Computed values

aqueous-phase silicon–nitrogen bond hydrolysis assisted by NH$_3$ in silicon nitride modeled as the Si(NH$_2$)$_3$-NH$_2$ cluster, 3 added explicit waters, c(etchant) = 1 mol/L, along the associative path
functional: PBE0-D3(BJ)/SMD//B3LYP-D4
remark: this method missed its lab check; the change with temperature is unreliable; ωB97M-V's Si-N barriers are far below those from measured etch rates
common logarithm of the transition-state theory (TST) rate per bond per second in 1 molar etchant at 80 °C: 2.5

indium phosphide InP, vacancy on the indium sublattice (VIn), charge -1, spin 1, about C2v symmetry, nucleus: In with 4 P at 2.55 to 2.57 Å, 2.56 Å from the atom with the most spin, mean of 6 alike
functional: DD-PBE0 on HSE06 geometries
remark: a lower, rearranged state exists; the ground state is unsure; the isotropic part lacks core polarization
A$_{iso}$(¹¹⁵In): -44.1 MHz
axial component of the ¹¹⁵In hyperfine tensor, (A∥ − a$_{iso}$)/2: 1.49 MHz

bare Si(100) slab with p(2×2) dimer buckling, C atom (bonded to 3 H and N; one of 6 alike) of intact adsorbed Al(NMe2)3, surface coverage 0.85 nm⁻²
functional: r2SCAN on r2SCAN+rVV10 geometries
atoms-in-molecules (AIM) charge on C in the ground state: 0.24 e
QTAIM charge of C in the presence of the core hole, including the hole's charge: -0.81 e
adsorbate's uptake of Bader electrons in response to core ionisation (overstates the charge transfer): 0.22
initial-state C 1s CLS range over like atoms (max − min): 0.59 eV

Nb-substituted β-Ga$_2$O$_3$ (C2/m, Nb on Ga sites, Nb/(Nb+Ga) = 4.17 at.%, 1.6×10²¹ cm⁻³), neutral dopant in a periodic supercell, site coordinated by 6 O, undoped r2SCAN lattice parameters, C$_s$ site symmetry, without SOC
functional: DFT (r2SCAN)
remark: not checked against measurements; dopant states pin the Fermi level, so the carrier count is an estimate
Fermi level relative to the conduction band minimum: 0.775 eV

Nd-doped polar orthorhombic HfO$_2$ (Pca2₁) with Nd on 6.25% of cation sites and charge-compensating vacancies on 1.56% of O sites, fully relaxed at zero stress, one Hf$_{30}$Nd$_2$O$_{63}$ special quasirandom structure, uniform switching path that exchanges the polar and spacer layers
functional: DFT (r2SCAN)
remark: not checked against measurements
total energy change on polarization reversal with the dopant configuration frozen: 22.9 meV per formula unit
c-axis spontaneous polarization, half the polarization change on switching: 45.8 μC/cm²

gas-phase dissociation ReO2(NMe2) → ReO2 + NMe2
functional: PBE0-D3(BJ)//ωB97X-D3(BJ)
remark: not checked against measurements
BDE at 0 K: 4.32 eV

gas-phase reaction W(CO)5(PH3) → W(CO)4(PH3) + CO
functional: PBE0-D3(BJ)
reactant W-C distance to the leaving group: 2.039 Å
overall Wiberg-Mayer bond order between the leaving ligand and the rest of the complex: 0.85
inverse compliance constant of the breaking bond: 250 N/m
net Bader charge on the leaving group in the reactant: -0.30 e
unrelaxed electronic dissociation energy: 227 kJ mol⁻¹

bare monoclinic-phase HfO$_2$ (-111) substrate, surface Hf atom (bonded to 6 O, and to F of the adsorbate; 0.9 Å below the adsorbate-free surface's top heavy atom; one of 3 alike) beside reacted F2 (split into 2 × F (on Hf)), surface coverage 0.76 nm⁻²
functional: PBEsol ΔSCF on r2SCAN+rVV10 geometries
remark: its lab check passed, but had no case like this; other products may be lower; less sure for a transition metal in a compound
Hf 4f7/2 binding energy shift relative to the substrate peak: 0.01 eV

gas-phase reaction Ge(hfac)2 → Ge(hfac) + hfac, hfac: hexafluoroacetylacetonato
functional: PBE0-D3(BJ)
shortest Ge-O bond length to the leaving ligand in the reactant: 1.962 Å
longest Ge-O bond length to the leaving ligand in the reactant: 2.203 Å
overall Wiberg-Mayer bond order between the leaving ligand and the rest of the complex: 0.88
net Bader charge on the leaving group in the reactant: -0.72 e
unrelaxed electronic dissociation energy: 421 kJ mol⁻¹

the aqueous cleavage of the Si-H bond of Si(OSiH3)2(SiH3)-H (a cluster model of silicon's native oxide) by HF, 3 further explicit waters, etchant at 1 mol/L, associative path
functional: ωB97M-V/SMD//B3LYP-D4
remark: this method missed its lab check
complexation free energy at 25 °C (reactant complex minus separated reactants): 33.5 kJ mol⁻¹
Gibbs free energy of the first transition state (Si-F bond formation and 2 H transfers) relative to the separated reactants at 25 °C: 50.0 kJ mol⁻¹
Gibbs free energy of the intermediate (adduct) relative to the separated reactants at 25 °C: 48.5 kJ mol⁻¹
ΔG(TS2, Si–H cleavage + H transfer) vs. separated reactants at 25 °C: 77.3 kJ mol⁻¹
G$_{rel}$ of the product complex (25 °C, reference: infinitely separated reactants): -75.3 kJ mol⁻¹

aluminum nitride AlN, interstitial chromium diffusion, path: the lowest for long-range travel within one plane, charge +3
functional: DFT (r2SCAN)
remark: a rival form or path lies close; the supercell may bias an open shell's anisotropy; not checked against measurements
lowest principal component of the activation elastic dipole tensor, transition state minus the orientation average of the ground state (positive if the crystal expands): -3.1 eV
intermediate principal value of the saddle-point elastic dipole tensor relative to the orientation-averaged ground state (positive = expansive): 7.6 eV
largest principal value of the saddle-point elastic dipole tensor relative to the orientationally averaged ground-state dipole tensor (positive for lattice expansion): 10.5 eV

the reaction (EtCp)* → cyclo[C(CHCH3)CHCHCHCH]* + H* on Ru/Si-terminated CsCl-type RuSi(110)
functional: optB88-vdW//rev-vdW-DF2
remark: the same calculation in rev-vdW-DF2 missed its lab check
intrinsic activation energy of the surface step, from the adsorbed reactant: 0.56 eV

SrHfO$_3$ (perovskite), (001) thin film at a biaxial misfit strain of +1%, Pnma symmetry, a ≤ b in pseudocubic notation
functional: r2SCAN+rVV10
remark: this method missed its lab check; r2SCAN+rVV10 missed a lab check of how strain shifts anatase's soft mode
soft-mode wavenumber along a: 126 cm⁻¹
b-axis soft-mode frequency: 126 cm⁻¹
soft phonon frequency for polarization along c: 126 cm⁻¹
soft-mode fraction of the ionic dielectric constant along a: 0.18
relative contribution of the soft mode to the lattice dielectric constant along b: 0.18
Δε$_{soft}$/ε$_{ion}$ along c: 0.28

amorphous In-Zn oxide (In:Zn = 1:1), O atom (neighbours Zn at 1.95 Å (which has 4 O), Zn at 2.04 Å (4 O), In at 2.21 Å (5 O), In at 2.23 Å (6 O)), defect-free, quenched sample 3, 1 eV broadening, energy scale calibrated to ZnO's measured peak
functional: r2SCAN with a full core hole
remark: not checked against measurements; a learned potential made the glass
O K-edge XAS peak cross-section (1st of 4 peaks): 1.08 Mb
O K-edge absorption cross section at the 2nd of 4 peaks: 0.84 Mb
σ$_{abs}$ at the 3rd of 4 O K-edge peaks: 0.85 Mb
O K-edge NEXAFS peak height (absolute cross section, 4th of 4 peaks): 0.40 Mb

gas-phase reaction MoCl3(NMe2)2 → MoCl2(NMe2)2 + Cl
functional: ωB97M-V//PBE0-D3(BJ)
remark: a ground state's spin is unsure
bond dissociation enthalpy, ΔH_298: 262.2 kJ mol⁻¹
Gibbs free energy change of the reaction at 298 K and 1 bar: 226 kJ mol⁻¹
Gibbs free energy change of the reaction at 500 K and 1 bar: 201 kJ mol⁻¹
Gibbs free energy change of the reaction at 700 K and 1 bar: 177 kJ mol⁻¹

gas-phase dissociation Ru(cod)(CO)3 → Ru(CO)3 + cod, cod: 1,5-cyclooctadiene
functional: B2GP-PLYP-D3(BJ)//ωB97X-D3(BJ)
remark: not checked against measurements
BDE at 0 K: 2.73 eV

amorphous phase of In-Ga-Zn-O with 1:3:6 cation stoichiometry, O atom (neighbours Ga at 1.80 Å (which has 4 O), Ga at 1.85 Å (4 O), Zn at 2.06 Å (4 O); 3.22 Å from the defect) at an O vacancy (charge +2; the missing O was bonded to 2 Ga and 1 Zn; nearest metals Ga at 1.8 Å, Zn at 2.0 Å, Ga at 2.7 Å, Zn at 3.0 Å and Zn at 3.5 Å)
functional: LAK with a full core hole on r2SCAN geometries
remark: such values missed their lab check; a learned potential made the glass; includes a lasting rearrangement of the glass
change in oxygen K-edge X-ray absorption onset energy from that of the same atom without the defect: -0.79 eV
shift in the center of gravity of the O K-edge absorption relative to the same atom without the defect: -0.24 eV

Fe-substituted m-phase Hf$_{0.5}$Zr$_{0.5}$O$_2$ (P21/c) with a Fe cation fraction of 12.5% and a compensating O-vacancy fraction of 3.12%, relaxed lattice parameters and positions (zero stress), one Hf$_{14}$Zr$_{14}$Fe$_4$O$_{62}$ SQS, no configurational averaging
functional: DFT-PBEsol
mean static dielectric constant at fixed strain: 20.4
lowest principal clamped static permittivity ε^S: 17.4
intermediate principal component of the static permittivity tensor (clamped): 20.8
largest eigenvalue of the static dielectric tensor at fixed strain: 23.1

pristine Ru(0001), ordered monolayer of the carboxylic acid C12H24O3 (R-COOH → RCOO* + ½ H2, R = 11-hydroxyundecyl), 5.29 molecules per square nanometre, with 1 in the computational cell
functional: optB88-vdW on rev-vdW-DF2 geometries
remark: not checked against measurements; noisy by about 0.05 eV
surface work function prior to functionalisation: 5.31 eV

the gas-phase dissociation SiH2Ph⁻ → SiHPh⁻ + H
functional: ωB97M-V//ωB97X-D3(BJ)
remark: not checked against measurements
ΔE$_{diss}$(0 K): 3.19 eV

clean (100) surface of TiN, reaction iPrOH → C3H7O* + H* (by C-H scission, with the H going to the surface's N; iPrOH = isopropanol), supercell area 1.16 nm², p$_{gas}$ = 10 Pa
functional: transition-state theory on rev-vdW-DF2//r2SCAN+rVV10
remark: this method missed its lab check on sticking probabilities; its electronic state is in doubt; the product can fall back, so it assumes a further step that takes 1 s; with estimated vibrations
log10 of the net rate per site in s⁻¹ at 150 °C, for this reaction in the absence of competing ones: -16.7
log10 of the net rate per site in s⁻¹ at 250 °C, for this reaction in the absence of competing ones: -15.9
log10 of the net rate per site in s⁻¹ at 350 °C, for this reaction in the absence of competing ones: -15.4
log10 of the net rate per site in s⁻¹ at 450 °C, for this reaction in the absence of competing ones: -15.0

polar orthorhombic (Pca21) Hf0.5Zr0.5O2 with Mg on 3.12% of the cation sites and compensating vacancies on 1.56% of the O sites, (111) film at 0% biaxial strain, one quasi-random Zr16Hf15MgO63 cell, single domain, axis 1 the long one and 3 along the polarization as counted from fluorite
functional: DFT-PBEsol
remark: not checked against measurements
piezoelectric modulus e$_{33}$: -1.29 C/m²
piezoelectric modulus e$_{31}$: -1.39 C/m²
piezoelectric modulus e$_{32}$: -1.51 C/m²
piezoelectric modulus e$_{15}$: -0.23 C/m²
piezoelectric modulus e$_{24}$: 0.71 C/m²

the gas-phase protolysis TiF4 + HI → TiF3I + HF
functional: PBE0-D3(BJ)//ωB97X-D3(BJ)
remark: the same calculation in ωB97M-V missed its lab check on activation energies
activation enthalpy ΔH‡ at 298 K for the singlet pathway from isolated reactants: 56.1 kJ mol⁻¹

the reaction IrCl* → Ir* + Cl* on Ir(111) precovered with 9.7 O per nm², 1.03 nm² cell
functional: harmonic transition-state theory on rev-vdW-DF2
remark: this method missed its lab check on clean surfaces' barriers; the layer rearranges into a higher form than its reference, and a lower one may exist; the barrier may be too high, as the path starts above the reactants' lowest state; the saddle has no imaginary mode on a rigid slab; the search may have missed a lower arrangement of the layer
log10(k$_f$/s⁻¹) at 200 °C: -10.7
log10(k$_f$/s⁻¹) at 300 °C: -6.7
log10(k$_f$/s⁻¹) at 400 °C: -3.9
log10 of the backward rate constant in site⁻¹ s⁻¹ at 300 °C and unit coverages: -1.2

vapor-phase conversion of PtCl₂(CO) into Pt(SiH₂Cl)Cl₃(CO) via SiH₂Cl₂ oxidative addition
functional: r2SCAN-D4//ωB97X-D3(BJ)
remark: the same calculation in ωB97M-V missed its lab check on transition metals' reaction enthalpies; a species has a lower, rearranged form
enthalpy of reaction at 298 K: -27.8 kJ mol⁻¹

polar orthorhombic (Pca21) Hf0.5Zr0.5O2 with Gd on 6.25% of the cation sites and compensating vacancies on 1.56% of the O sites, (111) film at -3% biaxial strain, one quasi-random Hf15Zr15Gd2O63 cell, uniform polarization reversal through the tetragonal structure
functional: DFT (r2SCAN)
remark: the same calculation in r2SCAN+rVV10 missed its lab check; real films switch at far lower fields
intrinsic switching field from the maximum slope of the energy path, forward: 10.2 MV/cm
intrinsic coercive field from the maximum slope of the switching path, backward: 4.1 MV/cm

hexagonal La2O3 [P-3m1], Re on La's site
functional: r2SCAN with HSE06 band edges
remark: spin-orbit coupling matters here, and is left out; less sure for a partly filled d or f shell; r2SCAN misplaces the host's 4f levels; the host's gap may be too narrow
acceptor ionization energy (−1/0): 3.33 eV
E$_c$ − ε(−1/0): 1.95 eV
ε(−2/−1) − E$_v$: 4.48 eV
E$_c$ − ε(−2/−1): 0.80 eV

F interstitial in an amorphous Ga-Zn mixed oxide (Ga:Zn = 1:1 by moles of metal), fluoride site at q = -1, bond lengths F–Ga 1.89 Å and F–Zn 2.07 Å, E$_F$ at the CBM, referenced to ½F$_2$
functional: DD-PBE0
remark: a learned potential made the glass; not checked against measurements; one site in one model
formation energy at charge -1: -4.02 eV

Σ77 (645)[11-2] symmetric tilt grain boundary in bcc W
functional: PBEsol+SOC + Landauer transport
remark: the same calculation in r2SCAN missed its lab check
Sharvin-corrected specific resistance: 1.46 fΩ m²
mean electron reflectivity: 53.4 %
Landauer conductance per unit area: 0.3669 ×10¹⁵ S/m²

H2O adsorbed on Al-terminated γ-TiAl(110)
functional: r2SCAN+rVV10//rev-vdW-DF2
remark: the same calculation in rev-vdW-DF2 missed its lab check on binding energies; the slab's lower magnetic state isn't used
adsorption free energy in the harmonic approximation at 200 °C and 10 Pa: 0.39 eV
adsorption free energy in the harmonic approximation at 300 °C and 10 Pa: 0.59 eV
adsorption free energy in the harmonic approximation at 400 °C and 10 Pa: 0.79 eV

Al(111) surface carrying 7.3 adsorbed oxygen atoms per nm², with no termination before adsorption, removal of one surface atom as Al(g), in-plane supercell area: 0.83 nm2
functional: rev-vdW-DF2//r2SCAN+rVV10
remark: not checked against measurements; an upper bound
lowest-energy removal cost among the sites examined, any ligands taken off the surface: 4.21 eV

HfO$_4$Si [No. 141], tin at the hafnium position (SnHf), charge -2, atom: Si with 4 O at 1.60 to 1.64 Å, 3.0 Å from the defect
functional: DFT (r2SCAN)
QTAIM atomic charge of Si in the ground state: 3.19 e
change in Si Bader charge relative to the perfect crystal: 0.00 e